According to r²SCAN+rVV10, ordered CdTe0.75Se0.25 (Pmm2) has an energy offset between the first and second valence bands of 0.00 eV. According to r2SCAN, La2Au3Si3 (Pmmn) has a mean net atomic charge of La from Bader analysis of 1.62 e, a mean net atomic charge of Au from Bader analysis of -1.06 e and a mean net atomic charge of Si from Bader analysis of -0.02 e. According to r²SCAN + SOC, C12H14Cl4N4O2Pt (P-1) has a r²SCAN energy gap with spin-orbit interaction of 1.49 eV. According to r²SCAN+U, TlHgCrF6 (P312) has a formation enthalpy of -2.33 eV/atom. At the r2SCAN level, NaHoS2 (R-3m) shows a magnitude of the S quadrupole coupling constant of 0.068 MHz and a S NQR frequency ν_NQR (highest line) of 0.034 MHz. At the r²SCAN+rVV10 level, La3TiSb5 (P6_3/mcm) shows a La 5d PDOS at EF (states/eV/La atom) of 0.18, a La 4f PDOS at EF (states/eV/La atom) of 0.068, a Ti 3d PDOS at EF (states/eV/Ti atom) of 0.52, a Sb 5s PDOS at EF (states/eV/Sb atom) of 0.007 and a Sb 5p PDOS at EF (states/eV/Sb atom) of 0.28. At the r2SCAN level, Sc3PtAuIn3 (P-6) shows a second-order elastic constant C11 of 160 GPa, a second-order elastic constant C12 of 75.2 GPa, a second-order elastic constant C13 of 67.1 GPa, a second-order elastic constant C33 of 121 GPa and a second-order elastic constant C44 of 58.6 GPa. According to r2SCAN, NaCaScF6 (P4_2nm) has a formation enthalpy of -3.97 eV/atom.